Compound; Symmetry; Method; Calculated least direct gap [eV]; Calculated band gap with spin-orbit coupling [eV]
CsBaPuBr6; P-31c; r²SCAN+U; 2.02; 1.86